rhombohedral Li2GeTeO6 (space group R3), +2% equibiaxial strain in (0001), other strain components zero
functional: GGA-PBE
m_e*: 0.57 m0